[DFT-r2SCAN] monoclinic Ba3Sr2CaO6 (space group C2/m, No. 12): mean electron mass = 0.54 electron masses
[DFT-r2SCAN] Y2Cr4Ga3C3 (space group C2/c): plasma frequency = 1.56 eV, rms Fermi velocity = 1.84 ×10⁵ m/s, resistivity times mean free path = 42.5 ×10⁻¹⁶ Ω m², lowest plasma frequency = 1.21 eV, highest plasma frequency = 1.75 eV, resistivity times mean free path along best axis = 36.1 ×10⁻¹⁶ Ω m²
[DFT-r2SCAN] monoclinic Ag3Zn7Al2 (space group P2/m, No. 10): volume = 16 Å³ per atom
[DFT-r2SCAN] MnZn3 (space group P63/mmc): width of hyperbolic range = 0.00 eV, mean interband ε2 from 800 to 2500 nm = 22
[r2SCAN+rVV10] monoclinic SrCa2PbCl8 (space group P2/m, No. 10): energy of formation = -2.5 eV per atom
[DFT-r2SCAN] orthorhombic LiCe2HfS5 (space group Cmc21, No. 36): nearest neighbours (Li–S) = 2.28 Å, nearest neighbours (Hf–S) = 2.43 Å, nearest neighbours (Ce–S) = 2.87 Å
[DFT-r2SCAN] trigonal CaTiPt2Ga2 (space group P-3m1, No. 164): permittivity at 633 nm (ε1) = 1.2, permittivity at 633 nm (ε2) = 16
[DFT-r2SCAN] cubic Nb6RhPt (space group Pm-3, No. 200): electrons per atom (filled shells, Nb 4d) = 4.2, band centre from the Fermi level (filled shells, Nb 4d) = -2.34 eV, electrons per atom (filled shells, Rh 4d) = 8.1, band centre from the Fermi level (filled shells, Rh 4d) = -3.29 eV, electrons per atom (filled shells, Pt 5d) = 8.7, band centre from the Fermi level (filled shells, Pt 5d) = -4.48 eV